When an O atom (bonded to 4 In at 2.20 to 2.25 Å) in amorphous In-Zn-O with In:Zn = 5:1 (no defects, quench #3) is calculated with r2SCAN with semicore states (remark: such values missed their lab check; a learned potential made the glass), the ¹⁷O quadrupolar coupling constant C_Q is -2.44 MHz.
When an O atom (bonded to 1 Ga and 2 Zn; 3.47 Å from the defect) at an O vacancy with one H 4.0 Å away (charge -1; as H on metal; the missing O was bonded to 2 Ga and 2 Zn; the metals nearest to the vacant site are Ga at 1.3 Å, Zn at 1.8 Å, Zn at 2.0 Å, Zn at 3.1 Å and Ga at 3.6 Å) in amorphous indium gallium zinc oxide with an atomic ratio of In:Ga:Zn = 1:3:6 is calculated with HSE06 on r2SCAN geometries (remark: such values missed their lab check; a learned potential made the glass; metals trap two of the electrons, and in HSE06 such forms are almost never as stable as charge +1; includes a lasting rearrangement of the glass; the sign means little, as η is near 1), the ¹⁷O quadrupolar coupling constant C_Q is 4.03 MHz.
When an O atom (bonded to 2 Ga and 1 Zn at 1.81 to 1.97 Å) in amorphous Ga-Zn-O with Ga:Zn = 1:1 (no defects, quench #8) is calculated with LAK on r2SCAN geometries (remark: such values missed their lab check; a learned potential made the glass), the ¹⁷O quadrupolar coupling constant C_Q is 4.50 MHz.
When an O atom (bonded to 3 In; 2.54 Å from the defect) at an O vacancy holding one H (charge -1; as H on metal; the missing O was bonded to 4 In; nearest metals In at 1.9 Å, In at 2.2 Å, In at 2.4 Å, In at 2.4 Å and In at 3.4 Å) in amorphous In2O3 is calculated with HSE06 on r2SCAN geometries (remark: such values missed their lab check; a learned potential made the glass; it may ionize in a larger cell; metals trap two of the electrons, and in HSE06 such forms are almost never as stable as charge +1; includes a lasting rearrangement of the glass), the ¹⁷O quadrupolar coupling constant C_Q is 5.46 MHz.
When an O atom (of a hydroxyl; neighbours Ga at 2.05 Å (which has 5 O), Zn at 2.15 Å (4 O), In at 2.33 Å (5 O); H at 0.972 Å; 0.97 Å from the defect) at interstitial H (charge +1; as a hydroxyl; nearest metals Ga at 2.4 Å, Zn at 2.6 Å, In at 2.7 Å, Ga at 3.2 Å and Zn at 3.3 Å) in amorphous InGaZnO4 of low density (4.75 g/cm³) is calculated with r2SCAN (remark: such values missed their lab check; a learned potential made the glass; includes a lasting rearrangement of the glass), the ¹⁷O quadrupolar coupling constant C_Q is -5.51 MHz and the electric field gradient asymmetry parameter is 0.62.
When an O atom (bonded to 3 Ga at 1.82 to 1.89 Å) in amorphous Ga2O3 (no defects, quench #8) is calculated with r2SCAN with semicore states (remark: such values missed their lab check; a learned potential made the glass), the ¹⁷O quadrupolar coupling constant C_Q is 4.87 MHz.
We ran LAK on r2SCAN geometries on an O atom (bonded to 4 Zn at 1.93 to 2.15 Å) (the lower in coupling of 2 such) in amorphous Ga-Zn-O with Ga:Zn = 1:5 (no defects, quench #5) (remark: such values missed their lab check; a learned potential made the glass) and found that its ¹⁷O quadrupolar coupling constant C_Q is -2.95 MHz.
When an O atom (bonded to 1 Ga and 3 Zn; 3.54 Å from the defect) at interstitial H (charge +1; as a hydroxyl; nearest metals Zn at 2.3 Å, Zn at 2.4 Å, Ga at 2.5 Å, Zn at 2.8 Å and Zn at 3.0 Å) in amorphous Ga-Zn-O with Ga:Zn = 1:2 is calculated with LAK on r2SCAN geometries (remark: such values missed their lab check; a learned potential made the glass; the sign means little, as η is near 1), the ¹⁷O quadrupolar coupling constant C_Q is -1.98 MHz.